First-principles data

At the binary-encounter-Bethe (BEB) theory on G0W0 levels//ωB97X-D3(BJ) level, gaseous GeF3(OH) (name: trifluoro(hydroxy)germane) (remark: not checked against measurements) shows a total electron impact ionisation cross-section at 15 eV of 0.0528 Å², a total electron impact ionisation cross-section at 20 eV of 1.08 Å², a total electron impact ionisation cross-section at 30 eV of 3.50 Å², a total electron impact ionisation cross-section at 50 eV of 6.13 Å², a total electron impact ionisation cross-section at 70 eV of 7.23 Å² and a total electron impact ionisation cross-section at 100 eV of 7.70 Å². According to r²SCAN, V_O + F near the interface of amorphous Al₂O₃ on beta-Ga₂O₃(2̄01) (0.7 Å deep in a-Al₂O₃, measured from interface 2) (remark: one site in one model; a lower structure may be missing; not checked against measurements) has a passivation reaction energy (negative if exothermic) exchanging atoms with F2 molecules (Fermi level at mid-gap of β-Ga2O3) of -4.27 eV and a passivation reaction energy (negative if exothermic) from HF, releasing 1/2 H2 (Fermi level at mid-gap of β-Ga2O3) of -1.45 eV.